Computed values

| Formula | System | Theory | Remark | Zinc 2p3/2 ionisation energy referred to the adsorbate-free surface's vacuum level after calibration against a single measured line [eV] |
|---|---|---|---|---|
| amorphous InGaZnO4 with 6.9 OH per nm² | surface Zn atom (bonded to 4 O; 2.6 Å below the adsorbate-free surface's top heavy atom) beside intact adsorbed pyridine, coverage 0.86 per nm² | HSE06 ΔSCF on r2SCAN+rVV10 geometries | its lab check passed, but had no case like this; one small patch, and a learned potential made the glass; the surface is metastable, as it has a lower form; its calibration, in a metal, may not carry over; a bond of the surface opens | 1025.87 |
| hydroxylated wurtzite ZnO(0001), with 5.6 bridging OH per nm² | surface Zn atom (bonded to 3 O, and to S of the adsorbate; 1.3 Å below the adsorbate-free surface's top heavy atom; one of 2 alike) beside the adsorbed product of the step OH* + EtSH → SEt* + H2O, coverage 0.92 per nm² | r2SCAN ΔSCF on r2SCAN+rVV10 geometries | its lab check passed, but had no case like this; the slab has an unscreened polarization field; the slab's own field lowers the top's lines by roughly 0.2 eV against the substrate's; its calibration, in a metal, may not carry over; the product may have lower forms | 1024.42 |